Calculated properties

We ran PBE on a two-dimensional crystal of WMoS2Se2 (+0.8% in-plane biaxial strain) and found that its ionization energy is 5.52 eV.
We ran HSE06@PBE on a two-dimensional crystal of InS (indium(II) sulfide) and found that its ionization energy is 6.17 eV.
We ran PBE on a two-dimensional crystal of BiSb5Se3Te6 (uniaxially strained by +1.5% along a shortest lattice vector) and found that its ionization energy is 5.00 eV.
We ran PBEsol+D3(BJ) on a two-dimensional crystal of ordered Sn0.75Ge0.25S2 (uniaxially strained by +3% along a shortest lattice vector) and found that its ionization energy is 6.65 eV.